- P63/mmc BaNiO3(10-10) on I4/mmm Ba2ZrO4(110), fit 2: r2SCAN+rVV10 with HSE06 band edges barrier height for holes going from the film to the substrate -0.165 eV, barrier height for electrons going from the substrate to the film -1.58 eV
- P63/mmc ScTe(10-10)/Fm-3m Cu(110) interface: r2SCAN+rVV10 ideal work of separation 1.03 J m⁻², shortest distance across the interface 2.43 Å, junction contact potential -0.984 eV
- Pm-3m Ti3AlN(100) deposited on R-3m RbErS2(0001), lattice match 2: r2SCAN+rVV10 with HSE06 band edges (remark: this method failed a lab check: a barrier's change between two metals on one substrate; 4f levels left out) Ec − EF at the interface 2.87 eV, EF − Ev at the interface 0.292 eV
- P4/mmm MnPt(110) on P63mc ZnS(10-10) [4H polytype]: r2SCAN+rVV10 shortest distance across the interface 2.48 Å, interface dipole (ID) -0.437 eV
- ZrSSe/WS2 van der Waals heterostructure: r2SCAN+rVV10 with HSE06 band edges barrier height for electrons going from the bottom layer to the top layer -1.11 eV
- I4/mcm Nb5Ge3(110)/Fm-3m Cu(110) interface: r2SCAN+rVV10 ideal work of separation 3.90 J m⁻², shortest distance across the interface 2.37 Å, junction contact potential -0.574 eV
- Fm-3m Pt(100)/Pnma BaCO3(101) interface: r2SCAN+rVV10 shortest distance across the interface 2.13 Å, interface dipole (ID) 2.12 eV
- PbHfO3/CaHfO3 on CaHfO3(001): a dielectric-dependent hybrid + SOC barrier height for holes going from the first layer to the second layer 1.09 eV, computed Eg(first layer) 3.05 eV, computed Eg(second layer) 6.70 eV